Calculated properties

We ran r²SCAN+rVV10 on Cu2BeSiTe4 (space group I-4, tetragonal) and found that its mass per unit volume is 5.67 g/cc and its crystal binding energy relative to isolated atoms is 3.57 eV/atom.
When NaCoMn2O6 (space group Cm, monoclinic) is calculated with r²SCAN+U, the mass per unit volume is 4.06 g/cc.
When RbXeF5 (space group Cmcm) is calculated with r²SCAN, the mass per unit volume is 3.79 g/cc, the energy relative to competing phases is -57 meV/atom and the crystal binding energy relative to isolated atoms is 2.10 eV/atom.
We ran r²SCAN+rVV10 on ordered Mg1.5Cd1.5MnTe4 (space group Pmn21, orthorhombic) and found that its mass per unit volume is 4.77 g/cc, its energy relative to competing phases is 32 meV/atom and its crystal binding energy relative to isolated atoms is 2.96 eV/atom.
When ReTcF8 (space group P4/mmm) is calculated with r²SCAN+rVV10, the mass per unit volume is 6.06 g/cc and the crystal binding energy relative to isolated atoms is 4.43 eV/atom.
We ran r²SCAN on Ti6PdSb (space group Pm-3, cubic) and found that its mass per unit volume is 6.38 g/cc, its energy relative to competing phases is 5 meV/atom, its crystal binding energy relative to isolated atoms is 4.73 eV/atom and its N(EF) is 0.76 per eV per atom.
When Li8MgGe (space group R3m) is calculated with PBE, the mass per unit volume is 1.42 g/cc, the crystal binding energy relative to isolated atoms is 1.96 eV/atom and the N(EF) is 0.27 per eV per atom.
We ran PBE on Ca2NH (space group Fd-3m) and found that its mass per unit volume is 2.45 g/cc and its crystal binding energy relative to isolated atoms is 3.63 eV/atom.